First-principles data

formula	space group	theory	volume per atom [A^3/atom]
rhombohedral Nb2Fe3Ru	No. 166	DFT-r2SCAN	14.2
monoclinic Na3Er2TmO6	No. 12	DFT-r2SCAN	13.3
rhombohedral Na3PSe3S	No. 161	DFT-r2SCAN	23.8
monoclinic RbNaFe2Cl8	No. 12	r²SCAN+U+rVV10	29.1
orthorhombic Mg2AlB6	No. 55	DFT-r2SCAN	9.3
monoclinic TlCuFeBr5	No. 15	r²SCAN+U+rVV10	29.1
orthorhombic NbV2Mo	No. 51	DFT-r2SCAN	15.0
orthorhombic Ag3VF8	No. 21	DFT-r2SCAN	17.8